Calculated properties

According to r2SCAN+U, Sr3Fe2CmO8 in Amm2 has an effective mass of electrons along the crystallographic b axis of 0.14 m_e and an electron m* (∥ a) of 0.41 m_e.
At the r2SCAN level, Zr3Zn4 in I4/mmm shows a real relative permittivity (n² − k²) at 633 nm of -0.08 and an imaginary permittivity ε″ at 633 nm of 19.
According to r2SCAN+rVV10 shifted to the HSE06 gap, Cs₂CaMgBi₂ in P4̄m2 has a calculated onset–gap separation (E_onset − E_gap) of 0.17 eV, a direct-transition absorption onset at α = 10 × 10⁴ cm⁻¹ of 2.27 eV, a direct-transition absorption coefficient α(589 nm) of 5.9 per μm and an ideal solar conversion efficiency of a 0.5 micron thick PV cell without phonon-assisted absorption of 27.2 %.
According to r2SCAN + spin-orbit coupling, AgInI₄ in I4̄ has a Δ_SO of 0.79 eV, a spin splitting of the valence band of 0.00 meV, a valence-band linear Rashba/Dresselhaus spin-splitting coefficient of 0.11 eV Å, an energy separation of the spin-split conduction bands of 0.00 meV and a conduction band spin splitting parameter α_c of 0.15 eV Å.
At the r2SCAN level, Au₄Ga₂Sn in Cmmm (remark: elastically unstable) shows a stiffness matrix element C44 of 17.9 GPa, a stiffness matrix element C55 of -0.8 GPa and a stiffness matrix element C66 of 20.6 GPa.
At the r2SCAN level, Sr₂AgCuS₂F₂ in P4̄m2 shows an effective hole mass parallel to the ab plane of 0.99 m_e.
At the r2SCAN+rVV10 level, PbIn₂I₂Br₂ in C2/m shows a minimum lead–bromine bond distance d_min of 3.03 Å, a minimum lead–iodine bond distance d_min of 3.21 Å and a minimum indium–iodine bond distance d_min of 3.28 Å.
At the r2SCAN+U level, Cu₆AmO₈Cl in Fm3̄m shows a number of electrons in occupied 3d states per Cu atom of 9.2, a copper 3d band centre (filled states only, Fermi level at zero) of -4.02 eV, a number of electrons in occupied 6d states per Am atom of 1.3, an americium 6d band centre (filled states only, Fermi level at zero) of -4.78 eV, a number of electrons in occupied 5f states per Am atom of 5.9 and an americium 5f band centre (filled states only, Fermi level at zero) of -1.36 eV.
According to r2SCAN+rVV10, K8As2Se in Immm has a calculated E_gap of 0.85 eV.
At the r2SCAN level, CrAl₂ in Cmcm shows an average Bader volume of Cr of 16.5 Å3 and an average Bader volume of Al of 12.9 Å3.
According to r2SCAN, Y₂FeGe₂ in C2/m has a minimum iron–germanium bond distance d_min of 2.42 Å and a minimum yttrium–germanium bond distance d_min of 2.93 Å.
According to r2SCAN+rVV10, CuClF₄ in P2/c has a number of electrons in occupied 3d states per Cu atom of 8.8, an occupied Cu 3d band center relative to the valence band maximum of -3.98 eV, a number of electrons in occupied 3p states per Cl atom of 4.4, an occupied Cl 3p band center relative to the valence band maximum of -1.69 eV, a number of electrons in occupied 2p states per F atom of 5.5 and an occupied F 2p band center relative to the valence band maximum of -3.72 eV.
According to r2SCAN+rVV10, RbKNiH₆ in P3m1 has a VB1–VB2 splitting of 0.25 eV.
According to r2SCAN+U, Cr₂VO₅ in I4₁/amd has an energy above hull (E_hull) of 84 meV atom⁻¹ and a calculated density of 4.11 g cm⁻³.
According to r2SCAN+rVV10, Ra₂NiSb₂ in C2/m has an electronic density of states N(E_F) with SO coupling of 0.68 per eV per atom.
At the r2SCAN level, Li₂CuP₄O₁₂ in P1̄ shows an electron effective mass m_e* at 12° to [11̄0] of 14 m_e.